Q: What does ωB97M-V//r²SCAN+rVV10 give for TiCl₄ adsorbed on bare tetragonal SrTiO₃(001) with SrO termination (coverage 0.83 per nm², intact) (remark: not checked against measurements; the real surface's reconstruction is left out; a bond of the surface opens)?
A: The adsorption energy E_ads (negative = exothermic) is -4.75 eV.

Task: estimate the CCSD(T)//ωB97X-D3(BJ) result for gaseous Ta(NH2)2 (name: diamidotantalum) (remark: not checked against measurements; a ground state's spin is unsure).
Answer: adiabatic ionisation potential (AIP) 6.52 eV

Task: estimate the r²SCAN+rVV10 result for wurtzite GaN doped with Sc (41.7% of all cation sites), with the dopants filling adjacent c-planes in sequence (stress-free, Ga28Sc20N48 cell) (remark: not checked against measurements).
Answer: stiffened longitudinal acoustic velocity along c 7.54 km s⁻¹

Task: estimate the transition-state theory on r²SCAN+rVV10 result for the reaction SiHCl3(g) → SiHCl2* + Cl* (dissociative adsorption) at the two atoms of one dimer (bare Si and bare Si) on H-passivated Si(001)-2×1, except at the reaction site, with a single Sb atom in the closest non-bonded top-layer site of the same type (no H on Sb, 2.36 nm² cell) (remark: this method missed its lab check on barriers).
Answer: log10 of the rate coefficient in s⁻¹ for crossing the barrier out of the adsorbed state at 800 °C 11.0 and log10 of the rate coefficient in s⁻¹ for crossing the barrier out of the adsorbed state at 1000 °C 11.1

Task: estimate the HSE06 band edges on the r²SCAN+rVV10 line-up result for a slab of hexagonal wurtzite AlN(0001) in contact on both sides with the W-terminated surface of short-circuited WN(0001) electrodes (8 cation planes thick, NiAs-type WN strained to fit the film, abrupt single-domain model) (remark: this method missed its lab check).
Answer: electron Schottky barrier height with polarization pointing away from the interface 2.43 eV, EC − EF at the interface that the polarisation points towards 3.17 eV, Φp (P pointing away from the interface) 3.26 eV and hole barrier height for polarization directed toward the interface 2.52 eV

Q: What does ωB97M-V/SMD//B3LYP-D4 give for the transition state in the aqueous cleavage of the Si-Si bond of SiH(SiH3)2-SiH3 (a cluster model of silicon) by H3PO4 (3 further explicit waters, etchant at 1 mol/L, direct path with no adduct; at this point: Si-O forms, Si-Si breaks and 2 H transfers)?
A: The WBI of the Si–Si bond to the leaving group is 0.12, the IAO net charge q(Si) of the central atom is 0.57 e, the IAO charge on the leaving Si is -0.16 e and the forming-bond Si–O Wiberg index is 0.59.

Task: estimate the r²SCAN with HSE06 band edges result for a Ta_{Zr} center in hafnium zirconate in P2₁, No. 4 (an ordered alloy) (remark: spin-orbit coupling matters here, and is left out; less sure for a partly filled d or f shell; the host's gap may be too narrow; this method missed its lab check).
Answer: (1+/0) donor level above the valence band 4.62 eV, (1+/0) donor level below the conduction band 1.09 eV, (0/1-) acceptor level above the valence band 4.93 eV and (0/1-) acceptor level below the conduction band 0.77 eV

Task: estimate the DFT-r2SCAN result for O on C's site next to a vacancy of Si in 4H-SiC in P63mc (in its lowest form at each charge) (remark: not checked against measurements).
Answer: relaxation volume for q = +1, EF at the VBM 0.4 Å³, relaxation volume in charge state +1 with the Fermi level at the conduction band minimum 0.8 Å³, strain derivative of the defect formation energy, dE_f/dε, for biaxial tension in the (001) plane, q = +1, EF at the VBM -70 meV/%, dE_f/dε for uniaxial stress ∥ [100] (ε > 0 in tension, q = +1, EF = E_VBM, min. over orientations) -59 meV/% and formation energy change per unit tensile strain under [100] uniaxial stress, highest value over orientations, q = +1, EF at the valence band maximum 33 meV/%